formula & symmetry & case & theory & remark & result \\
\hline
β-phase ZrF4(100) with a single added ZrF4 unit & - & added Zr atom (originally bonded to 6 F) carrying 2 CH3COO (the surface has 2 F fewer), 1.54 nm² cell & r²SCAN+rVV10 & - & Bader charge of the Zr atom 2.84 e; net Bader charge of all ligands -1.23 e; Δz(Zr), outward positive 0.20 Å; length of the shortest bond between Zr and a surface atom 2.12 Å; residual coordination number of the Zr atom to the surface 3 \\
fluorinated m-ZrO2(-111) with 18.0 F/nm² & - & top Zr atom (originally bonded to 6 F; already out on the surface, 6.4 Å from its lattice site) carrying 2 dmae (the surface has 2 F fewer; dmae = 2-dimethylaminoethoxide), in a rebuilt form of the surface, 1.33 nm² cell & r²SCAN+rVV10 & includes a rearrangement of the surface; the surface has many rebuilt forms, and lower ones may exist; the surface is metastable, as it has a lower form & Bader charge of the Zr atom 2.71 e; net Bader charge of all ligands -1.04 e; Δz(Zr), outward positive -0.71 Å; length of the shortest bond between Zr and a surface atom 2.09 Å; residual coordination number of the Zr atom to the surface 3 \\
cubic InAl3P4 & P-43m & Zr dopant on an Al site, an ordered alloy & DFT (r2SCAN) & - & Bader charge of the Zr atom in charge state +1 1.91 e \\